Computed values

GeCl$_2$Br$_2$ (space group C2/c, No. 15), at 4.5 GPa | DD-RSH-CAM | computed minimum vertical band gap 5.750 eV
Co$_3$Pd$_2$ (space group R-3m, No. 166), FM state | HSE | magnetic moment 1.27 Bohr magnetons per atom